PBE0-D3(BJ) gives gaseous RhCl(CO)2 a shortest Rh-C distance (centre to ligand) of 1.792 Å, a longest Rh-C distance (centre to ligand) of 1.854 Å, a Rh-Cl distance (centre to ligand) of 2.231 Å, an intrinsic atomic orbital charge on the central Rh of 0.44 e and a Bader charge on the central Rh of 0.59 e.

ωB97X-D3(BJ) predicts that gaseous RhCp(CO)2⁻ (doublet, anion of: dicarbonyl(cyclopentadienyl)rhodium) has a shortest Rh-C distance (center to ligand) of 1.847 Å, a longest Rh-C distance (center to ligand) of 2.578 Å, a C-Rh-C angle of 95 degrees, a smallest C-Rh-Cp angle of 132 degrees and a largest C-Rh-Cp angle of 133 degrees.

ωB97X-D3(BJ) predicts that gaseous Rh(MeCp)(C2H4)⁺ (doublet, cation of: (ethylene)(methylcyclopentadienyl)rhodium) has a shortest Rh-C distance (center to ligand) of 2.124 Å, a longest Rh-C distance (center to ligand) of 2.244 Å and a C2H4-Rh-MeCp angle of 135 degrees.

ωB97X-D3(BJ) predicts that gaseous Rh(C5Me5)(CO)2⁺ (doublet, cation of: dicarbonyl(pentamethylcyclopentadienyl)rhodium) has a shortest Rh-C distance (center to ligand) of 1.954 Å, a longest Rh-C distance (center to ligand) of 2.242 Å, a C-Rh-C angle of 97 degrees and a C-Rh-C5Me5 angle of 130 degrees.

PBE0-D3(BJ) gives gaseous RhCp(CO)(py) (py: pyridine) a shortest Rh-C distance (centre to ligand) of 1.812 Å, a longest Rh-C distance (centre to ligand) of 2.318 Å, a Rh-N distance (centre to ligand) of 2.069 Å, an intrinsic atomic orbital charge on the central Rh of 0.49 e and a Bader charge on the central Rh of 0.46 e.

ωB97X-D3(BJ) predicts that gaseous RhCp(NMe3) (name: (cyclopentadienyl)(trimethylamine)rhodium) has a shortest Rh-C distance (center to ligand) of 2.217 Å, a longest Rh-C distance (center to ligand) of 2.333 Å, a Rh-N distance of 2.201 Å and a Cp-Rh-N angle of 145 degrees.

ωB97X-D3(BJ) gives gaseous Rh(C5Me5)(CO)⁺ (doublet, cation of: carbonyl(pentamethylcyclopentadienyl)rhodium) a shortest Rh-C distance (center to ligand) of 1.954 Å, a longest Rh-C distance (center to ligand) of 2.243 Å and a C-Rh-C5Me5 angle of 131 degrees.

PBE0-D3(BJ) gives gaseous RhCp(CO)(PH3) a shortest Rh-C distance (centre to ligand) of 1.823 Å, a longest Rh-C distance (centre to ligand) of 2.300 Å, a Rh-P distance (centre to ligand) of 2.203 Å, an intrinsic atomic orbital charge on the central Rh of 0.37 e and a Bader charge on the central Rh of 0.24 e.

PBE0-D3(BJ) gives gaseous Rh(EtCp)(CO)2 a shortest Rh-C distance (centre to ligand) of 1.846 Å, a longest Rh-C distance (centre to ligand) of 2.285 Å, an intrinsic atomic orbital charge on the central Rh of 0.54 e and a Bader charge on the central Rh of 0.47 e.

ωB97X-D3(BJ) predicts that gaseous Rh(EtCp)(CO) (name: carbonyl(ethylcyclopentadienyl)rhodium) (remark: a ground state's spin is unsure) has a shortest Rh-C distance (center to ligand) of 1.846 Å, a longest Rh-C distance (center to ligand) of 2.316 Å and a C-Rh-EtCp angle of 136 degrees.

ωB97X-D3(BJ) gives gaseous RhCp(CO)(PMe3) (name: carbonyl(cyclopentadienyl)(trimethylphosphine)rhodium) a shortest Rh-C distance (center to ligand) of 1.823 Å, a longest Rh-C distance (center to ligand) of 2.309 Å, a Rh-P distance of 2.212 Å, a C-Rh-Cp angle of 140 degrees, a C-Rh-P angle of 87 degrees and a Cp-Rh-P angle of 132 degrees.

ωB97X-D3(BJ) predicts that gaseous RhMe(CO)4 (name: tetracarbonyl(methyl)rhodium) has a shortest Rh-C distance (center to ligand) of 1.959 Å, a longest Rh-C distance (center to ligand) of 2.133 Å, a smallest C-Rh-C angle of 84 degrees and a largest C-Rh-C angle of 180 degrees.

ωB97X-D3(BJ) predicts that gaseous RhCp(PMe3)⁻ (doublet, anion of: (cyclopentadienyl)(trimethylphosphine)rhodium) has a shortest Rh-C distance (center to ligand) of 2.339 Å, a longest Rh-C distance (center to ligand) of 2.384 Å, a Rh-P distance of 2.137 Å and a Cp-Rh-P angle of 149 degrees.

ωB97X-D3(BJ) predicts that gaseous Rh(allyl)⁺ (doublet, cation of: (allyl)rhodium) has a shortest Rh-C distance (center to ligand) of 2.098 Å and a longest Rh-C distance (center to ligand) of 2.109 Å.

ωB97X-D3(BJ) gives gaseous Rh(EtCp)(CO)⁻ (doublet, anion of: carbonyl(ethylcyclopentadienyl)rhodium) a shortest Rh-C distance (center to ligand) of 1.803 Å, a longest Rh-C distance (center to ligand) of 2.372 Å and a C-Rh-EtCp angle of 151 degrees.

ωB97X-D3(BJ) gives gaseous Rh(C4H6)⁻ (singlet, anion of: (butadiene)rhodium) (remark: a ground state's spin is unsure) a shortest Rh-C distance (center to ligand) of 1.987 Å and a longest Rh-C distance (center to ligand) of 2.252 Å.

PBE0-D3(BJ) predicts that gaseous Rh(allyl)(CO)3 has a shortest Rh-C distance (centre to ligand) of 1.905 Å, a longest Rh-C distance (centre to ligand) of 2.204 Å, an intrinsic atomic orbital charge on the central Rh of 0.65 e and a Bader charge on the central Rh of 0.48 e.

PBE0-D3(BJ) predicts that gaseous RhCp(cod) (cod: 1,5-cyclooctadiene) has a shortest Rh-C distance (centre to ligand) of 2.097 Å, a longest Rh-C distance (centre to ligand) of 2.283 Å, an intrinsic atomic orbital charge on the central Rh of 0.72 e and a Bader charge on the central Rh of 0.48 e.

ωB97X-D3(BJ) gives gaseous Rh(MeCp)⁺ (doublet, cation of: (methylcyclopentadienyl)rhodium) a shortest Rh-C distance (center to ligand) of 2.113 Å and a longest Rh-C distance (center to ligand) of 2.207 Å.

PBE0-D3(BJ) gives gaseous Rh(allyl)3 a shortest Rh-C distance (centre to ligand) of 2.123 Å, a longest Rh-C distance (centre to ligand) of 2.214 Å, an intrinsic atomic orbital charge on the central Rh of 0.80 e and a Bader charge on the central Rh of 0.53 e.

PBE0-D3(BJ) gives gaseous RhCp(CO)(OH2) a shortest Rh-C distance (centre to ligand) of 1.812 Å, a longest Rh-C distance (centre to ligand) of 2.312 Å, a Rh-O distance (centre to ligand) of 2.206 Å, an intrinsic atomic orbital charge on the central Rh of 0.49 e and a Bader charge on the central Rh of 0.43 e.

PBE0-D3(BJ) predicts that gaseous Rh(CH2CHCH2)(CO)2 has a shortest Rh-C distance (centre to ligand) of 1.874 Å, a longest Rh-C distance (centre to ligand) of 2.178 Å, an intrinsic atomic orbital charge on the central Rh of 0.37 e and a Bader charge on the central Rh of 0.41 e.

PBE0-D3(BJ) predicts that gaseous RhCp(C4H6) (C4H6: butadiene) has a shortest Rh-C distance (centre to ligand) of 2.091 Å, a longest Rh-C distance (centre to ligand) of 2.263 Å, an intrinsic atomic orbital charge on the central Rh of 0.71 e and a Bader charge on the central Rh of 0.49 e.

ωB97X-D3(BJ) gives gaseous Rh(C5Me5)(cod)⁺ (doublet, cation of: (1,5-cyclooctadiene)(pentamethylcyclopentadienyl)rhodium) a shortest Rh-C distance (center to ligand) of 2.165 Å, a longest Rh-C distance (center to ligand) of 2.231 Å and a C5Me5-Rh-cod angle of 167 degrees.